Simulation summary

r2SCAN run on Th2Zn17-type Zn17Sm2 (remark: 4f moments left out) finished: net spin moment = 0.00 μB/atom
r2SCAN run on cubic perovskite CsYbF3 (Pm-3m) finished: density = 6.23 g/cm³, decomposition energy ΔEd (compound minus competing phases) = 4 meV/atom, E_coh = 4.66 eV atom⁻¹
r2SCAN run on Sm4N2S3 (C2/m) finished: E_f = -2.17 eV atom⁻¹
r2SCAN run on Na3InP2 (I-42d) finished: density = 2.95 g/cm³, decomposition energy ΔEd (compound minus competing phases) = 22 meV/atom, E_coh = 2.58 eV atom⁻¹
r2SCAN run on MgMnO4H2 (Pm) finished: E_f = -1.91 eV atom⁻¹
r2SCAN+rVV10 run on CdYRbO3 (Cmcm) finished: net spin moment = 0.00 μB/atom
PBE run on Co2AsO6 (P42/mnm) finished: E_f = -1.01 eV atom⁻¹
r2SCAN+rVV10 run on RuCrP4 (P2/m) finished: maximum on-site magnetic moment = 2.08 μB, Js = 0.00 T, ferromagnetic stabilization energy relative to the lowest competing magnetic order = -162 meV per magnetic atom
r2SCAN run on Re2MoWB2 (Fmm2) finished: shear modulus = 174 GPa, modulus of elasticity = 449 GPa
r2SCAN run on In2CdZr4 (Cmmm) finished: density = 7.64 g/cm³, decomposition energy ΔEd (compound minus competing phases) = 10 meV/atom, E_coh = 4.40 eV atom⁻¹, total DOS at the Fermi energy = 0.61 per eV per atom
r2SCAN+U run on Mn3O4 (trimanganese tetraoxide) (C2/c) finished: density = 4.63 g/cm³ [measured: Mn3O4 (tetragonal, I41/amd): density 4.84 g/cm³ (298 K)]
r2SCAN run on NaCl (sodium chloride) (P-1) finished: density = 1.39 g/cm³, E_coh = 3.19 eV atom⁻¹ [measured: NaCl (Fm-3m): cohesive energy 640 kJ/mol (enthalpy of atomization); NaCl (halite, Fm-3m): density 2.17 g/cm³ (298 K)]
r2SCAN run on Ta5O8Cl7 (Cmmm) finished: E_f = -2.42 eV atom⁻¹
r2SCAN run on cubic barium calcium tungstate finished: net spin moment = 0.00 μB/atom
r2SCAN run on KOsO3 (Fd-3m) finished: maximum on-site magnetic moment = 1.09 μB, Js = 0.00 T, ferromagnetic stabilization energy relative to the lowest competing magnetic order = -207.5 meV per magnetic atom
r2SCAN+rVV10 run on Cr2CaO6 (C2/c) finished: E_f = -2.27 eV atom⁻¹